Calculated properties

gaseous Mo(HCOO)(OH)Br2
functional: ωB97M-V//ωB97X-D3(BJ)
ground-state spin multiplicity: 3

gaseous Co(tmeda)Cl2, tmeda: tetramethylethylenediamine
functional: ωB97M-V//PBE0-D3(BJ)
ground-state spin multiplicity: 4

gaseous Ir(dmae)3, dmae: 2-dimethylaminoethoxo
functional: ωB97M-V//PBE0-D3(BJ)
ground-state spin multiplicity: 1

gaseous Mn(allyl)2, name: bis(allyl)manganese
functional: ωB97M-V//ωB97X-D3(BJ)
remark: a ground state's spin is unsure
ground-state spin multiplicity: 4

gaseous GaH2(OH2)⁻, in loosely held pieces, anion of: aquadihydridogallium
functional: ωB97M-V//ωB97X-D3(BJ)
ground-state spin multiplicity: 1

gaseous Si(OH)(OtBu), name: (tert-butoxo)(hydroxo)silicon
functional: ωB97M-V//ωB97X-D3(BJ)
ground-state spin multiplicity: 1

gaseous CoO(OH), name: hydroxooxocobalt
functional: ωB97M-V//ωB97X-D3(BJ)
ground-state spin multiplicity: 5

gaseous MnH(CO)⁺, cation of: carbonylhydridomanganese
functional: ωB97M-V//ωB97X-D3(BJ)
ground-state spin multiplicity: 6

gaseous GeBr⁻, anion of: bromogermylidyne radical
functional: ωB97M-V//ωB97X-D3(BJ)
ground-state spin multiplicity: 3

gaseous WSF3⁺, cation of: trifluorosulfidotungsten
functional: ωB97M-V//ωB97X-D3(BJ)
ground-state spin multiplicity: 1

gaseous W(CO)5(py), py: pyridine
functional: ωB97M-V//PBE0-D3(BJ)
ground-state spin multiplicity: 1

gaseous Ru(N2), name: (dinitrogen)ruthenium
functional: ωB97M-V//ωB97X-D3(BJ)
ground-state spin multiplicity: 3

gaseous AlH(iBu)⁻, anion of: hydrido(isobutyl)aluminium
functional: ωB97M-V//ωB97X-D3(BJ)
ground-state spin multiplicity: 1

gaseous RuFCl3⁺, cation of: trichlorofluororuthenium
functional: ωB97M-V//ωB97X-D3(BJ)
ground-state spin multiplicity: 2

gaseous SF4Br⁻, anion of: bromotetrafluorosulfur
functional: ωB97M-V//ωB97X-D3(BJ)
ground-state spin multiplicity: 1

gaseous FeCl(CO)4⁺, cation of: tetracarbonylchloroiron
functional: ωB97M-V//ωB97X-D3(BJ)
remark: a ground state's spin is unsure
ground-state spin multiplicity: 1

gaseous PdO2⁺, cation of: palladium dioxide
functional: ωB97M-V//ωB97X-D3(BJ)
remark: spin-contaminated
ground-state spin multiplicity: 2

gaseous WCl3Br, name: bromotrichlorotungsten
functional: ωB97M-V//ωB97X-D3(BJ)
ground-state spin multiplicity: 3

gaseous NCl
functional: ωB97M-V//PBE0-D3(BJ)
ground-state spin multiplicity: 3

gaseous Fe(CO)3(OH2)⁻, in loosely held pieces, anion of: aquatricarbonyliron
functional: ωB97M-V//ωB97X-D3(BJ)
remark: a ground state's spin is unsure
ground-state spin multiplicity: 2

gaseous SbOCl, name: chlorooxoantimony
functional: ωB97M-V//ωB97X-D3(BJ)
ground-state spin multiplicity: 1

gaseous PtCl(CO)⁻, anion of: carbonylchloroplatinum
functional: ωB97M-V//ωB97X-D3(BJ)
ground-state spin multiplicity: 1

gaseous FeF2(CO)4⁺, cation of: tetracarbonyldifluoroiron
functional: ωB97M-V//ωB97X-D3(BJ)
remark: a ground state's spin is unsure
ground-state spin multiplicity: 6

gaseous NiOI⁻, anion of: iodooxonickel
functional: ωB97M-V//ωB97X-D3(BJ)
ground-state spin multiplicity: 3